MS-PBEl run on AuSi4 [Ccce] finished: energy of formation = 0.29 eV/atom
r²SCAN run on Y2Cu4Pb5 [I4/mmm] finished: energy of formation = -0.14 eV/atom
r²SCAN run on KCr2F7 [Cmmm] (remark: not the ground state) finished: energy of formation = -3.00 eV/atom
MS-B86bl run on Ba2Au4GaGe3 [P-4m2] (remark: doubtful: it includes the strain energy of another functional's geometry) finished: energy of formation = -0.60 eV/atom
r²SCAN run on SrCaCu2O4 [I4/mmm] finished: energy of formation = -1.97 eV/atom
r²SCAN+D3(BJ)-ATM+SOC run on Ba3GaAlSn2 [Imm2] finished: energy of formation = -0.70 eV/atom
PET-MAD-S 1.6 (machine-learned potential) run on Pd4Cu3Sn [I4/mmm] finished: energy of formation = -0.27 eV/atom
r²SCAN run on Al3PAs2 [Immm] finished: energy of formation = -0.30 eV/atom
SOGGA run on Y6NbO12 [R-3] (remark: doubtful: it includes the strain energy of another functional's geometry) finished: energy of formation = -3.38 eV/atom
vdW-DF-C09 run on Ti2PtAl3 [Cmmm] (remark: doubtful: it includes the strain energy of another functional's geometry) finished: energy of formation = -0.67 eV/atom
RPA@r²SCAN run on LaPdGa [P-6m2] finished: energy of formation = -0.81 eV/atom
GGA-PBEsol run on SrCaTi4O10 [P1] finished: energy of formation = -3.20 eV/atom
GGA-PBEsol run on In8Ga2AsPSb8 [C222] finished: energy of formation = -0.09 eV/atom
PET-OMat-S (machine-learned potential) run on PtPdSi2 [R3m] finished: energy of formation = -0.33 eV/atom
SCAN run on Ca10N4SeS3 [P1] (remark: doubtful: it includes the strain energy of another functional's geometry) finished: energy of formation = -1.56 eV/atom
GGA-PBEsol run on W2TiVO8 [Cmmm] (remark: not the ground state; doubtful) finished: energy of formation = -2.40 eV/atom
r²SCAN+D3(BJ)-ATM run on C18H10Cl2O2S2 [P2_1/c] finished: energy of formation = -0.16 eV/atom
GGA-PBEsol run on Nb4AlGeC2 [P-6m2] finished: energy of formation = -0.60 eV/atom
PET-OMat-S (machine-learned potential) run on YSc2Ge4 [Immm] finished: energy of formation = -0.69 eV/atom
HSE run on TaAl2 [P6_422] finished: energy of formation = -0.10 eV/atom
BLYP run on CuAg2In2 [P-3m1] (remark: doubtful: it includes the strain energy of another functional's geometry) finished: energy of formation = 0.12 eV/atom
OFR2 run on CrPt6Tl [P4/mmm] finished: energy of formation = -0.16 eV/atom
MACE-MPA-0 (machine-learned potential) run on MoRh2Ga [I4/mmm] finished: energy of formation = -0.33 eV/atom
GAM run on YCuHf2N4 [Cmcm] (remark: doubtful: it includes the strain energy of another functional's geometry) finished: energy of formation = -0.67 eV/atom
r²SCAN+D3(BJ) run on germanium monoselenide (GeSe) [Pmma] finished: energy of formation = -0.19 eV/atom; vs experimental value: GeSe (Pnma): formation enthalpy = -50.3 kJ/mol (298.15 K, fluorine combustion calorimetry)
SCAN run on InGaAlP3 [P3m1] finished: energy of formation = -0.48 eV/atom
AM05 run on CaMgPH [R-3m] (remark: doubtful: it includes the strain energy of another functional's geometry) finished: energy of formation = -0.79 eV/atom
r²SCAN run on half-Heusler MgPtSn finished: energy of formation = -0.73 eV/atom
TPSS run on InCuPbS3 [Cmcm] (remark: doubtful: it includes the strain energy of another functional's geometry) finished: energy of formation = -0.42 eV/atom
GGA-PBEsol run on Lu4PdPtN4 [Cmmm] finished: energy of formation = -1.55 eV/atom
PET-MAD-S 1.6 (machine-learned potential) run on Ga6BAs7 [R3m] finished: energy of formation = -0.31 eV/atom
LDA run on Bi2CN2O2 [P-3m1] finished: energy of formation = -0.71 eV/atom